According to rev-vdW-DF2, NH2NH adsorbed on Ru(0001) precovered with 9.8 CO per nm² (1.02 nm² cell) (remark: this method missed its lab check on clean surfaces) has a formation energy (against NH3(g) and H2(g)) of -0.35 eV and a change in adsorption energy from the clean surface (positive if weaker) of -0.39 eV.
At the optB88-vdW//rev-vdW-DF2 level, N,N'-dimethylacetamidinate adsorbates on the Co/Si-terminated CoSi2(110) surface (1.62 nm² cell, Me-amd: N,N'-dimethylacetamidinate) (remark: not checked against measurements; a forced packing, past saturation) shows a mean formation energy per adsorbate (4.3 per nm², against CH4(g), NH3(g) and H2(g)) of 3.79 eV and a mean formation energy per adsorbate (4.9 per nm², against CH4(g), NH3(g) and H2(g)) of 4.41 eV.
At the ωB97M-V/C-PCM//B3LYP-D4 level, Si-O bond breaking by H3PO4(aq) plus H3O⁺(aq) in SiO2 modeled as a Si(OSiH3)2(OH)-OSiH3 cluster (associative route in 1 M pre-associated etchant with 3 extra explicit solvent waters, an alternative to the lowest-lying route located) (remark: this method missed its lab check) shows a Gibbs energy barrier at 25 °C (largest rise from the reactants or any minimum reached first) of 83.0 kJ/mol.
At the r²SCAN+rVV10 level, the reaction (O)2SiHCl* + H2O → (O)2SiH(OH)* + HCl (co-reactant's ligand exchange; following O-H* + SiHCl3 → O-SiHCl2* + HCl and then O-H* + O-SiHCl2* → (O)2SiHCl* + HCl; the grafted Si is bonded to two O of the surface) on amorphous SiO2 with a surface OH density of 4.1 nm⁻² (cell area 1.45 nm²) (remark: one patch of a glass that a learned potential made) shows a length of the new Si-O bond in the product of 1.62 Å.
At the hybrid DFT (HSE06) level, the (In_Sn + F_O) complex in tetragonal rutile tin dioxide (most stable geometry for each charge state) (remark: not checked against measurements) shows a change in formation energy at a hydrostatic volume change of -1.5% (charge 0) of 90 meV, a change in formation energy at a hydrostatic volume change of +1.5% (charge 0) of -90 meV, a change in formation energy at -2% biaxial strain in the (001) plane (charge 0) of 125 meV, a change in formation energy at +2% biaxial strain in the (001) plane (charge 0) of -131 meV, a change in formation energy at -1% strain under uniaxial stress along [100] (charge 0) of 13 meV and a change in formation energy at +1% strain under uniaxial stress along [100] (charge 0) of -15 meV.
According to r²SCAN-D4/SMD//B3LYP-D4, cleavage of Ge–O in Ge(GeH3)2(OH)–OGeH3 by HF (aq.), native Ge oxide cluster model (3 additional explicit water molecules, 1 M etchant, associative pathway, not the lowest path found) (remark: this method missed its lab check) has a Gibbs energy barrier at 25 °C (largest rise from the reactants or any minimum reached first) of 48.4 kJ/mol.
At the r²SCAN+rVV10//rev-vdW-DF2 level, Ru(tmm)(CO)3 adsorbed on Al-terminated RuAl(100) precovered with 5.0 C2H5 per nm² (1.61 nm² cell, tmm: trimethylenemethane) (remark: the same calculation in rev-vdW-DF2 missed its lab check on clean surfaces; it binds differently on the clean surface) shows a change in adsorption energy from the clean surface (positive if weaker) of 1.11 eV.
According to ωB97M-V without VV10//ωB97X-D3(BJ), gaseous Y(iPr)Cl2 (name: dichloro(isopropyl)yttrium) (remark: not checked against measurements) has a mean static electronic polarizability of 15.6 Å³.
According to hybrid DFT (HSE06), the (N_i + Bi_Si) complex in diamond cubic silicon (charge +1, spin 1/2, about Cs symmetry, nucleus: Si with 4 Si at 2.34 to 2.36 Å, 5.73 Å from the atom with the most spin, mean of 2 alike) (remark: sensitive to the k-mesh; the isotropic part lacks core polarization) has an isotropic ²⁹Si hyperfine coupling a of -9.04 MHz and an axial ²⁹Si hyperfine coupling b (A∥ = a + 2b) of -1.09 MHz.
At the PBEsol ΔSCF on HSE06 geometries level, an In atom (bonded to 4 O at 2.10 to 2.12 Å and 1 N at 2.13 Å; bonded to the added N; 0.1 Å into the amorphous InGaZnO4 from the interface) at an O vacancy with added N (charge -1; 1.7 Å into the amorphous SiO2 from the interface) in a stack of amorphous SiO2 on amorphous InGaZnO4 (model 2) (remark: atoms' shifts narrowly missed their lab check; one small model of the interface) shows a core-level In 3d binding-energy shift (relative to the mean line inside the amorphous InGaZnO4 without the defect) of -0.17 eV, an initial-state part of the In 3d shift (relative to the mean line inside the amorphous InGaZnO4 without the defect) of -0.37 eV and a final-state (screening) part of the In 3d shift (relative to the mean line inside the amorphous InGaZnO4 without the defect) of 0.20 eV.
At the r²SCAN+rVV10 level, the reaction O(g) → O(surface) on rearranged form of bare C54-TiSi2(001), after adsorbing 15.3 O per nm² (1.57 nm² supercell) (remark: not checked against measurements; a rebuilt layer, which a real surface needn't reach) shows a mean reaction energy (from zero up to this coverage) of -7.15 eV.
At the DFT (PBEsol) level, the band of the bend of OH bonded to Al and Hf (one mode per cell) at the reacting site after the step O-H* + HfCl4 → O-HfCl3* + HCl on amorphous Al2O3 with 7.2 OH/nm² (1.1 nm² surface cell) (remark: not checked against measurements; one small patch, and a learned potential made the glass; other bonds also changed, which the equation doesn't show; the product may have lower forms) shows an infrared intensity (per cell, field normal to the surface) of 26 km/mol.